Computed values

* BaMgRbSbSr3Te4 [No. 129]: r2SCAN, from the elastic constants longitudinal sound speed of a polycrystal 3.30 km/s, shear sound speed of a polycrystal 1.94 km/s, Debye temperature from the elastic constants 185 K
* NiO5Pd4 [No. 40], temperature: 300: Boltzmann equation in PET-OMat, on a structure that the potential relaxed and DFT didn't share of the lattice thermal conductivity that is tunnelling between modes at 300 K by the Boltzmann equation in a learned potential 1.29 %, share of the heat-carrying phonons' scattering that is by four-phonon collisions at 300 K by the Boltzmann equation in a learned potential 10.9 %, free path beyond which half of the heat is carried at 300 K by the Boltzmann equation in a learned potential 138.4 nm, lattice thermal conductivity along a at 300 K by the Boltzmann equation in a learned potential 47.64 W/(m K), lattice thermal conductivity along b at 300 K by the Boltzmann equation in a learned potential 35.83 W/(m K), lattice thermal conductivity along c at 300 K by the Boltzmann equation in a learned potential 44.57 W/(m K)
* GeO8Ru3 [No. 47]: SCAN magnetic moment 0.00 μB per atom
* HfCl2 [P63/mmc], temperature: 300: Boltzmann equation in the hybrid HSE06+D3 mean lattice thermal conductivity at 300 K by the Boltzmann equation in HSE06 50.73 W/(m K), lattice thermal conductivity in its worst direction at 300 K by the Boltzmann equation in HSE06 2.58 W/(m K), ratio of the best direction's lattice thermal conductivity to the worst's at 300 K by the Boltzmann equation in HSE06 28.99, mean width of the phonons, as a share of their frequency, at 300 K by the Boltzmann equation in HSE06 0.28 %, share of the lattice thermal conductivity that is tunnelling between modes at 300 K by the Boltzmann equation in HSE06 0.10 %
* Ga8Ge2As8H9Cl8F [P3m1]: r2SCAN+rVV10 volume 20.9 Å³ per atom
* In2O7Si2 [No. 62]: r2SCANh formation energy -2.45 eV per atom
* In3S4 [No. 12]: PBEsol logarithmic mean energy of the phonons that couple 16.7 meV, London penetration depth without defects 69 nm, coherence length without defects 1089 nm, product of λ and the phonons' mean square energy 183 meV²
* Mo2C8O2NCl4 [Amm2]: r2SCAN+rVV10 (remark: the magnetic order is undecided) magnetic moment 0.02 μB per atom
* Ge2IrO6 [No. 136]: r²SCAN bulk modulus 263 GPa
* CuISeTe [No. 14]: r2SCAN+rVV10 formation energy -0.16 eV per atom
* O4PtTi [No. 65], temperature: 300: r2SCAN+U lattice thermal conductivity along c at 300 K by the Boltzmann equation in r2SCAN+U 48.72 W/(m K)
* orthorhombic InLaO3, wavelength: 193, thickness: 2000, diameter: 80, bias: 5, gap: HSE06, bands: semilocal: a photodiode's simulation (drift-diffusion, with HSE06's gap and AMSET on r2SCAN's bands) photodiode bandwidth 3.33 GHz, quantum efficiency at 193 nm 100 %, bandwidth-efficiency product 3.33 GHz, saturation current density 573.4 A/cm²
* GeNbCl8 [Cmmm]: QSGW theoretical band gap 3.71 eV
* Zr2Al5Si [P21/m]: r²SCAN density 4.21 g/cm³, energy above competing phases 13 meV/atom, cohesive energy 4.76 eV/atom, states at Fermi level 0.21 per eV per atom
* Ag2NbO6Ta [No. 146]: Meep, on r2SCAN with the gap of HSE06 wire-grid extinction ratio at 193 nm 37.4 dB, wire-grid transmittance at 193 nm 25 %
* HfIrRuSc [No. 216]: r²SCAN formation energy -0.99 eV per atom
* AlGeSe [R-3m]: HSE06 theoretical least direct gap 1.45 eV
* C2HfLaN5Si4 [No. 36]: HSE06 theoretical band gap 2.02 eV
* TlCuCd2Sb2S6 [I-42m]: r²SCAN bulk modulus 29 GPa
* OsN3F2 [P-1]: r2SCAN+rVV10 magnetic moment 0.00 μB per atom
* Hg2Mg [No. 139]: PBEsol bulk modulus 55 GPa
* Ag2Te3 [No. 166]: r2SCAN+rVV10 spin polarisation of the current, negative for the minority spin 0.00 %, root-mean-square Fermi velocity 7.91 10⁵ m/s, lowest plasma frequency of any direction 5.76 eV, resistivity times mean free path 12.1 10⁻¹⁶ Ω m², resistivity times mean free path, along the best axis 11.7 10⁻¹⁶ Ω m², resistivity times mean free path, along the worst axis 12.3 10⁻¹⁶ Ω m²
* B4MgN2Sc2Ti [No. 10]: r²SCAN theoretical band gap 0.00 eV
* Pb2HfTiO6 [R3m], (2-1-13) surface: r²SCAN surface energy 1.03 J/m²
* Cu2MnO8Ti2 [No. 31]: r2SCAN+U largest atomic moment 2.60 μB, magnetisation 0.08 T, lead of parallel spins over the best other order -18 meV per magnetic atom
* GeNiZr half-Heusler: HSE06 least vertical distance from the electrons' band to the next, near its edge, in HSE06, up to 5 eV 1.82 eV
* BeScSi [No. 187]: r²SCAN volume 15.1 Å³ per atom
* Hf2Ti3NbN6 [P4/mmm]: r²SCAN density 8.91 g/cm³, cohesive energy 6.93 eV/atom, states at Fermi level 0.401 per eV per atom
* AlBiTeZn [No. 160], start: r²SCAN, carriers: holes: G0W0 from r2SCAN hole mass by G0W0, in the lightest direction 0.09 mₑ, hole mass by G0W0, in the heaviest direction 1.53 mₑ, assured density-of-states mass of the holes by G0W0 0.20 mₑ, complexity factor of the holes by G0W0 1.9, assured complexity factor of the holes by G0W0 1.9
* ISeTi [No. 14]: r2SCAN+rVV10 shear modulus 14 GPa, Young's modulus 35 GPa
* GeLa2Nb2O12Th [No. 15]: r²SCAN formation energy -3.28 eV per atom
* GaGeInNi3 [No. 187], spin-orbit: if heavy: phonons alone in r2SCAN, at 300 K phonon-limited resistivity at 300 K in r2SCAN, with any correction for spin-orbit coupling 12.60 μΩ cm, mean free path of electrons at 300 K in r2SCAN, with any correction for spin-orbit coupling 9.2 nm